Calculated properties

Within sX-LDA, the (100) surface of CsBeF3 (P212121) (9.6 Å film) is found to have a calculated lowest direct bandgap of 8.215 eV.